Computed values

[PET-OMat-S (machine-learned potential)] NbN in #109, (110) surface, 4.1 Å film: surface energy per unit area = 2.4 J/m^2
[HSE06@PBE] InGaAlAs3 in #44, (010) surface, 4.1 Å film: electron affinity χ = 3.5 eV
[GGA-PBEsol] TiMoN2 in P-6m2, (11-20) surface, 4.3 Å film: vacuum work function = 4.0 eV
[r²SCAN] Ni8GeSi7 in #8, Ag_Ni center (site 4 of 6), 12.5% Ag: density of states within about 0.4 eV of the Fermi energy = 0.311 states/eV per atom
[PET-OMat-S (machine-learned potential)] InAl2GaO6 in #146, V_Al^{×} center (site 2 of 2), 40-atom cell, from the pure elements: formation energy E_f = 11.3 eV
[GGA-PBEsol] TaNbC2 in #12: density of states within about 0.2 eV of the Fermi energy = 0.347 states/eV per atom
[GGA-PBE] GaAl3PAs3 in #160, (11-20) surface, 4.0 Å film: valence band maximum below the vacuum level = 5.6 eV
[GGA-PBEsol] Ga3AlO6 in #8, Zn_Ga center (site 2 of 3), 16.7% Zn: net μ_spin per cell = 1 μB, largest atomic spin magnetic moment = 0.134 μB